r2SCAN gives FeNiCuGe2 [Pmma] a states at the Fermi level per eV per atom of its element (Fe 3d) of 0.71, a states at the Fermi level per eV per atom of its element (Ni 3d) of 0.42, a states at the Fermi level per eV per atom of its element (Cu 3d) of 0.088, a states at the Fermi level per eV per atom of its element (Ge 4s) of 0.026 and a states at the Fermi level per eV per atom of its element (Ge 4p) of 0.26.

r2SCAN predicts that Co<sub>3</sub>Ga<sub>16</sub>Sc<sub>4</sub> [P4/mmm] has a states at the Fermi level per eV per atom of its element (Sc 3d) of 0.25, a states at the Fermi level per eV per atom of its element (Co 3d) of 0.33, a states at the Fermi level per eV per atom of its element (Ga 4s) of 0.018 and a states at the Fermi level per eV per atom of its element (Ga 4p) of 0.10.

r2SCAN predicts that CaInPd<sub>4</sub>Zn<sub>2</sub> [R-3m] has a states at the Fermi level per eV per atom of its element (Ca 3d) of 0.33, a states at the Fermi level per eV per atom of its element (Pd 4d) of 0.25, a states at the Fermi level per eV per atom of its element (Zn 3d) of 0.006, a states at the Fermi level per eV per atom of its element (In 5s) of 0.055 and a states at the Fermi level per eV per atom of its element (In 5p) of 0.72.

r2SCAN gives FeNi<sub>4</sub>Ru [P-1] a states at the Fermi level per eV per atom of its element (Fe 3d) of 0.57, a states at the Fermi level per eV per atom of its element (Ni 3d) of 0.81 and a states at the Fermi level per eV per atom of its element (Ru 4d) of 1.25.

r2SCAN predicts that Hf<sub>2</sub>Rh<sub>4</sub>ScZn [R-3m] has a states at the Fermi level per eV per atom of its element (Sc 3d) of 0.33, a states at the Fermi level per eV per atom of its element (Hf 5d) of 0.50, a states at the Fermi level per eV per atom of its element (Rh 4d) of 0.57 and a states at the Fermi level per eV per atom of its element (Zn 3d) of 0.006.

r2SCAN predicts that WNi4Rh [C2/m] has a states at the Fermi level per eV per atom of its element (W 5d) of 0.87, a states at the Fermi level per eV per atom of its element (Ni 3d) of 0.78 and a states at the Fermi level per eV per atom of its element (Rh 4d) of 1.10.

r2SCAN gives Mg<sub>6</sub>PtRh<sub>2</sub> [P4<sub>2</sub>/mnm] a states at the Fermi level per eV per atom of its element (Rh 4d) of 0.60 and a states at the Fermi level per eV per atom of its element (Pt 5d) of 0.24.

r2SCAN+rVV10 gives Cs<sub>2</sub>P<sub>2</sub>Rb [C2/c] a states at the Fermi level per eV per atom of its element (P 3p) of 0.32.

r2SCAN gives LuO<sub>6</sub>RhSr<sub>2</sub> [P2<sub>1</sub>/c] a states at the Fermi level per eV per atom of its element (Sr 4d) of 0.050, a states at the Fermi level per eV per atom of its element (Lu 5d) of 0.069, a states at the Fermi level per eV per atom of its element (Lu 4f) of 0.056, a states at the Fermi level per eV per atom of its element (Rh 4d) of 1.80 and a states at the Fermi level per eV per atom of its element (O 2p) of 0.24.

r2SCAN gives PdSi<sub>3</sub>Sr<sub>2</sub> [P6/mmm] a states at the Fermi level per eV per atom of its element (Sr 4d) of 0.28, a states at the Fermi level per eV per atom of its element (Pd 4d) of 0.17 and a states at the Fermi level per eV per atom of its element (Si 3p) of 0.35.

r2SCAN gives La<sub>2</sub>Mg<sub>16</sub>Zn [R3m] a states at the Fermi level per eV per atom of its element (La 5d) of 1.18, a states at the Fermi level per eV per atom of its element (La 4f) of 0.097 and a states at the Fermi level per eV per atom of its element (Zn 3d) of 0.003.

r2SCAN gives TiNiCu [Pnma] a states at the Fermi level per eV per atom of its element (Ti 3d) of 0.60, a states at the Fermi level per eV per atom of its element (Ni 3d) of 0.21 and a states at the Fermi level per eV per atom of its element (Cu 3d) of 0.062.

r2SCAN gives CaCu<sub>4</sub>Mg [F-43m] a states at the Fermi level per eV per atom of its element (Ca 3d) of 0.85 and a states at the Fermi level per eV per atom of its element (Cu 3d) of 0.14.

r2SCAN predicts that CuPd<sub>8</sub>Sr<sub>3</sub> [R3m] has a states at the Fermi level per eV per atom of its element (Sr 4d) of 0.17, a states at the Fermi level per eV per atom of its element (Pd 4d) of 0.58 and a states at the Fermi level per eV per atom of its element (Cu 3d) of 0.054.

r2SCAN predicts that La4NiIn [P21/m] has a states at the Fermi level per eV per atom of its element (La 5d) of 0.87, a states at the Fermi level per eV per atom of its element (La 4f) of 0.090, a states at the Fermi level per eV per atom of its element (Ni 3d) of 0.25, a states at the Fermi level per eV per atom of its element (In 5s) of 0.032 and a states at the Fermi level per eV per atom of its element (In 5p) of 0.55.

r2SCAN predicts that CaIn<sub>3</sub>Ir [Pnma] has a states at the Fermi level per eV per atom of its element (Ca 3d) of 0.36, a states at the Fermi level per eV per atom of its element (Ir 5d) of 0.52, a states at the Fermi level per eV per atom of its element (In 5s) of 0.048 and a states at the Fermi level per eV per atom of its element (In 5p) of 0.42.